{"formula": "a regular As-As bond near the interface of Al2O3 on As-terminated GaAs(001)", "case": "1.5 Å into the GaAs from interface 2, the lower As-terminated (001) face of GaAs against Al2O3, total charge 0, reaction: among the atoms of As-As + H2, a step that breaks As-As, As-H, As-H, O-Al and Al-H and forms As-H, As-H and As-H", "xc": "HSE", "remark": "one path at one site in one model; a more direct path may be much lower; an end point may not be fully relaxed; more than one step, with one saddle converged; r2SCAN's zero-point terms may not suit the hybrids; not checked against measurements", "energy of the transition state with respect to the neutral site plus free H2 [eV]": 1.09}